Computed values

SiMe2(NMe2)2 adsorbed on bare GaAs(110), coverage 0.74 per nm², intact by ωB97M-V//r²SCAN+rVV10 (remark: the same calculation in r2SCAN+rVV10 missed its lab check) -> energy of adsorption, negative when adsorption is favorable -1.28 eV